First-principles data

monoclinic ordered InP₀.₆As₀.₄ in C2, no. 5
functional: PET-OMAD-S (machine-learned potential)
remark: without LO-TO splitting
highest optical phonon frequency at Γ: 328 cm⁻¹

rhombohedral Mg₂InN in R-3m, no. 166
functional: GGA-PBEsol
remark: without LO-TO splitting
highest optical phonon frequency at Γ: 489 cm⁻¹

cubic Cs₂SrRuO₆ in Fm-3m, no. 225
functional: DFT-LDA
remark: without LO-TO splitting
highest optical phonon frequency at Γ: 778 cm⁻¹

TiNbMoZn in P4mm, -3% uniaxial strain along [001]
functional: r2SCAN meta-GGA
remark: without LO-TO splitting
highest optical phonon frequency at Γ: 291 cm⁻¹

trigonal Cd₅HgSe₄Te₂ in P3m1, no. 156
functional: r2SCAN meta-GGA
remark: without LO-TO splitting
highest optical phonon frequency at Γ: 192 cm⁻¹

tetragonal Ta₂Mn in I4/mmm, no. 139
functional: HSE06 hybrid DFT
remark: without LO-TO splitting
highest optical phonon frequency at Γ: 281 cm⁻¹

cubic Sn₃As₄ in P-43m, no. 215
functional: GGA-PBEsol
remark: without LO-TO splitting
highest optical phonon frequency at Γ: 219 cm⁻¹

Y4ZnAl in P4/mmm
functional: GGA-PBEsol
remark: without LO-TO splitting
highest optical phonon frequency at Γ: 233 cm⁻¹

orthorhombic BeCd₄SSe₄ in Imm2, no. 44
functional: GGA-PBEsol
remark: without LO-TO splitting
highest optical phonon frequency at Γ: 460 cm⁻¹

hexagonal CaTe in P6₃/mmc, no. 194
functional: CHGNet 0.3.0 (machine-learned potential)
remark: without LO-TO splitting
highest optical phonon frequency at Γ: 199 cm⁻¹

In7AlSb8 in F-43m
functional: GGA-PBEsol
remark: without LO-TO splitting
highest optical phonon frequency at Γ: 281 cm⁻¹

tetragonal CuSc₃N₂S₂ in P-4m2, no. 115
functional: GGA-PBEsol
remark: without LO-TO splitting
highest optical phonon frequency at Γ: 541 cm⁻¹

hexagonal YInCO in P6₃mc, no. 186
functional: r2SCAN meta-GGA
remark: without LO-TO splitting
highest optical phonon frequency at Γ: 578 cm⁻¹

tetragonal Pt₄Sb in I4/m, no. 87
functional: HSE06 hybrid DFT
remark: without LO-TO splitting
highest optical phonon frequency at Γ: 173 cm⁻¹

BiSO3F in P21/m
functional: GGA-PBEsol
remark: without LO-TO splitting
highest optical phonon frequency at Γ: 948 cm⁻¹

In2GaAlP4 in Pm, -2% uniaxial strain along [010]
functional: PET-OMAD-S (machine-learned potential)
remark: without LO-TO splitting
highest optical phonon frequency at Γ: 412 cm⁻¹

tetragonal ordered Ba₀.₇₅Ca₀.₂₅Te in P4/mmm, no. 123
functional: r2SCAN meta-GGA
remark: without LO-TO splitting
highest optical phonon frequency at Γ: 155 cm⁻¹

cubic Sr₂RuH₆ in Fm-3m, no. 225, biaxially strained by +3% in the (001) plane, cell otherwise fixed
functional: r2SCAN meta-GGA
remark: without LO-TO splitting
highest optical phonon frequency at Γ: 1765 cm⁻¹

monoclinic TiMoReS₆ in Cm, no. 8, at 4.5 GPa
functional: rVV10
remark: without LO-TO splitting
highest optical phonon frequency at Γ: 414 cm⁻¹

rhombohedral ordered Hg₀.₅Zn₀.₅S₀.₂₅Se₀.₇₅ in R3m, no. 160
functional: GGA-PBEsol
remark: without LO-TO splitting
highest optical phonon frequency at Γ: 272 cm⁻¹

triclinic CuSnF₆ in P-1, no. 2, -1.5% uniaxial strain parallel to [010]
functional: CHGNet 0.3.0 (machine-learned potential)
remark: without LO-TO splitting
highest optical phonon frequency at Γ: 506 cm⁻¹

monoclinic Cs₂TiCl₄Br₂ in C2/m, no. 12, keeping the Cs₂HfCl₄Br₂ lattice
functional: HSE06 hybrid DFT
remark: without LO-TO splitting
highest optical phonon frequency at Γ: 329 cm⁻¹

tetragonal In₃BN₂P₂ in P-4m2, no. 115, biaxial ε∥ = +1.5%, (001) plane
functional: PET-OMAD-S (machine-learned potential)
remark: without LO-TO splitting
highest optical phonon frequency at Γ: 625 cm⁻¹

stannite-type Cu₂HgSnSe₄, +1.5% [001]/[110] shear strain
functional: GGA-PBEsol
remark: without LO-TO splitting
highest optical phonon frequency at Γ: 224 cm⁻¹